Simulation summary

Task: estimate the rev-vdW-DF2 result for SnPb4SeTe4 (R3m, no. 160).
Answer: mean atomic volume 34.4 A^3/atom